Calculated properties

Gd2MoO3(SeO3)3 (P-1, no. 2) by r²SCAN => K_0 78 GPa